Nb-Co compound Nb2Co, thin (101)-oriented layer, roughly 10 Å in thickness, outermost Co sites occupied by Mn | r2SCAN meta-GGA | D(E) averaged from about 0.2 eV below to about 0.2 eV above E_F 1.183 states/eV per atom
Mo-Pt compound MoPt8 in I4/mmm, tetragonal | r2SCAN meta-GGA | D(E) averaged from about 0.2 eV below to about 0.2 eV above E_F 0.952 states/eV per atom
Pt-Al compound Pt5Al in Cmmm, orthorhombic | BEEF-vdW | D(E) averaged from about 0.2 eV below to about 0.2 eV above E_F 0.855 states/eV per atom
Nb-Pt-Ni compound NbPt6Ni2 in C2/m, monoclinic | r2SCAN+rVV10 | D(E) averaged from about 0.2 eV below to about 0.2 eV above E_F 0.908 states/eV per atom
Sr-Mg-Pd compound SrMgPd2 in R-3m, rhombohedral | r2SCAN+rVV10 | D(E) averaged from about 0.2 eV below to about 0.2 eV above E_F 0.385 states/eV per atom | mean magnitude of the group velocity on the Fermi surface 6.367 10⁵ m/s
LaPd2RhSn3Y2(010) surface in Amm2, orthorhombic, 12.9 Å slab | r2SCAN meta-GGA | D(E) averaged from about 0.2 eV below to about 0.2 eV above E_F 0.458 states/eV per atom
fluorite-type PtSn2 | r2SCAN+rVV10 | D(E) averaged from about 0.2 eV below to about 0.2 eV above E_F 0.313 states/eV per atom | mean magnitude of the group velocity on the Fermi surface 9.295 10⁵ m/s
Hf-Au compound HfAu5 in Cmmm, orthorhombic | TASK | D(E) averaged from about 0.2 eV below to about 0.2 eV above E_F 0.367 states/eV per atom
zirconium tantalum nitride (ZrTa2N) in P4/nmm, tetragonal, (100) face, 9.9 Å slab | r2SCAN+SOC | D(E) averaged from about 0.2 eV below to about 0.2 eV above E_F 0.669 states/eV per atom
V-Rh-Pt compound VRh4Pt4 in I4/mmm, tetragonal | HSE06 hybrid DFT | D(E) averaged from about 0.2 eV below to about 0.2 eV above E_F 0.559 states/eV per atom
Pd-Au-Cu compound Pd2Au2Cu in C2/m, monoclinic | optB88-vdW | D(E) averaged from about 0.2 eV below to about 0.2 eV above E_F 0.359 states/eV per atom
Mo-Co-Ga compound MoCoGa in I4mm, tetragonal, (110) face, 13.7 Å slab | r2SCAN meta-GGA | D(E) averaged from about 0.2 eV below to about 0.2 eV above E_F 0.525 states/eV per atom | spin polarization near the Fermi level -2.92 % | largest single-site spin moment (m_max) 1.576 Bohr magnetons
hafnium tantalum silicide (HfTaSi) in P4/nmm, tetragonal, (100) face, 5.7 Å slab | DFT-LDA | D(E) averaged from about 0.2 eV below to about 0.2 eV above E_F 1.060 states/eV per atom
Ti4NbGa3 in I4/mmm, (100) surface, 10.9 Å film | optB88-vdW | D(E) averaged from about 0.2 eV below to about 0.2 eV above E_F 0.890 states/eV per atom
TaCo4Ga3 in I4/mmm, (100) surface, 10.2 Å film | DFT (PBEsol) | D(E) averaged from about 0.2 eV below to about 0.2 eV above E_F 0.631 states/eV per atom | spin polarization near the Fermi level 13.22 % | largest single-site spin moment (m_max) 0.264 Bohr magnetons
Al2Cu in P21/m, (010) surface, 5.6 Å film | HSE06 hybrid DFT | D(E) averaged from about 0.2 eV below to about 0.2 eV above E_F 0.305 states/eV per atom
full-Heusler GaNi2Zr(110) surface, 4.3 Å slab | r2SCAN+SOC | D(E) averaged from about 0.2 eV below to about 0.2 eV above E_F 0.936 states/eV per atom
zirconium tantalum silicide (ZrTaSi) in I4/mmm, tetragonal, (001) face, 14.6 Å slab | DFT-LDA (remark: doubtful) | D(E) averaged from about 0.2 eV below to about 0.2 eV above E_F 0.617 states/eV per atom
Rh-Pt-Zn compound Rh4Pt5Zn in P4/mmm, tetragonal, (101) face, 10.8 Å slab | WC | D(E) averaged from about 0.2 eV below to about 0.2 eV above E_F 1.539 states/eV per atom
Zn-Ga-Al compound Zn4Ga5Al2 in C2/m, monoclinic, (001) face, 12.1 Å slab | N12 | D(E) averaged from about 0.2 eV below to about 0.2 eV above E_F 0.377 states/eV per atom
CN2NbTa2 in P3m1, trigonal | OFR2 | D(E) averaged from about 0.2 eV below to about 0.2 eV above E_F 0.420 states/eV per atom
Ag-Ga-Al compound Ag3GaAl2 in Pmmn, orthorhombic, (010) face, 17.5 Å slab | r2SCAN-L (remark: doubtful) | D(E) averaged from about 0.2 eV below to about 0.2 eV above E_F 0.261 states/eV per atom
ruthenium iridium oxide (RuIrO4) in I4_1md, tetragonal, (110) face, 11.2 Å slab | optB86b-vdW | D(E) averaged from about 0.2 eV below to about 0.2 eV above E_F 0.673 states/eV per atom
palladium platinum germanide (PdPtGe) in P4/nmm, tetragonal | r2SCAN meta-GGA | D(E) averaged from about 0.2 eV below to about 0.2 eV above E_F 0.147 states/eV per atom